## hexagonal lanthanum oxide (space group No. 164), substitutional Sn impurity at the La site, charge 0, spin 1/2, about C3v symmetry, nucleus: Sn with 4 O at 2.09 to 2.10 Å, part of the defect and with the most spin
PBEsol on HSE06 geometries results
remark: this charge is never the stable one; the isotropic part lacks core polarization
isotropic ¹¹⁹Sn hyperfine coupling a: -12709 MHz
axial ¹¹⁹Sn hyperfine coupling b (A∥ = a + 2b): -167 MHz

## the first transition state in the aqueous oxidation of the Si-H bond of Si(SiH3)2F-H (a cluster model of silicon) by H2O2 with HCl, 3 further explicit waters, etchant at 1 mol/L, its parts already together, multistep oxidation; at this point: Si-O forms and H transfer
ωB97M-V/SMD//B3LYP-D4 results
Si-H Wiberg bond order (bond to the leaving group): 0.90
intrinsic atomic orbital charge on the central Si: 0.74 e
intrinsic atomic orbital charge on the leaving H: -0.16 e
Si-O Wiberg bond order (forming bond): 0.32